{"formula": "ordered Zr0.5Ti0.5Pt3", "sg": "P63/mmc", "xc": "r²SCAN", "rms Fermi velocity [10⁵ m/s]": 3.85, "plasma frequency ωp along a [eV]": 1.37, "b-axis plasma frequency [eV]": 1.37, "ωp,c [eV]": 2.42}
{"formula": "Ca2CuO3", "sg": "Immm", "case": "gap: own", "xc": "Meep, on r2SCAN", "mask-induced best-focus difference between two pitches [nm]": 16.5, "contrast of the reticle's dense line/space pattern [%]": 99.9}
{"formula": "BCa3N3", "sg": "P4/mmm", "xc": "HSE", "theoretical smallest direct gap [eV]": 1.32}
{"formula": "Tl2Ti4O9", "sg": "C2/m", "case": "gap: HSE06, wavelength: 589, thickness: 500", "xc": "r2SCAN with independent particles and HSE06's gap", "spread of the absorption onset energy E_onset between polarisations [eV]": 0.17, "α at λ = 589 nm [per μm]": 0.00, "maximum theoretical power conversion efficiency (PCE) of a solar absorber layer 500 nm thick [%]": 0.0, "high-frequency dielectric constant ε∞ in the independent-particle approximation": 5.06, "Abbe no.": 20.2}
{"formula": "Na3BS3", "sg": "C2/c", "xc": "HSE", "theoretical E_gap [eV]": 3.64}
{"formula": "IrLaZr", "sg": "P4/nmm", "xc": "r2SCAN+D4", "bulk modulus [GPa]": 101}
{"formula": "CaInP", "sg": "P4/nmm", "xc": "r2SCAN+rVV10", "plasma frequency ωp along a [eV]": 4.11, "b-axis plasma frequency [eV]": 4.11, "ωp,c [eV]": 2.17, "largest principal value of the plasma frequency tensor [eV]": 4.11}
{"formula": "Ga2S2Te", "sg": "I41md", "xc": "r²SCAN", "optical permittivity ε_opt": 5.83, "minimum optical phonon frequency at q = 0 [1/cm]": 53, "wavenumber of the highest vibrational mode at the Brillouin zone center with TO–LO splitting [1/cm]": 383}
{"formula": "P2SbSe6Tl", "sg": "P21", "xc": "r2SCAN+rVV10", "bulk modulus [GPa]": 21}
{"formula": "Cs2S4TiZn", "sg": "Fddd", "xc": "HSEsol", "theoretical smallest direct gap [eV]": 3.51, "bandgap calculated with spin–orbit coupling (SOC) [eV]": 3.51, "ρ [g/cc]": 3.46, "energy above the lowest-energy combination of other phases [meV per atom]": -5}
{"formula": "HfO6V2", "sg": "C2/m", "xc": "r2SCAN+U", "shear modulus μ [GPa]": 41, "Young's modulus of elasticity [GPa]": 105}
{"formula": "Al4Fe3Mn2", "sg": "P-3m1", "case": "(10-12)-oriented surface", "xc": "r²SCAN", "electron work function [eV]": 4.29}
{"formula": "AgBr6K2Rh", "sg": "P-3m1", "xc": "an independent-particle absorption spectrum (r2SCAN+rVV10, shifted to HSE06's gap)", "theoretical absorption onset relative to the band gap [eV]": 0.22, "birefringence at a wavelength of 589 nm": 0.030, "n at 589 nm": 2.11}
{"formula": "BaCl3Cu", "sg": "Cmcm", "xc": "r2SCAN+rVV10", "ρ [g/cc]": 4.06, "energy above the lowest-energy combination of other phases [meV per atom]": 87, "cohesive energy (E_coh) [eV atom⁻¹]": 4.04}
{"formula": "Ag3P2Rb3", "sg": "R-3m", "xc": "r²SCAN", "bulk modulus [GPa]": 26}
{"formula": "CaO3Si", "sg": "Pbca", "xc": "r²SCAN", "E_form [eV atom⁻¹]": -3.23, "measured": "CaO3Si (wollastonite-I): formation enthalpy -1632 kJ/mol (298 K)"}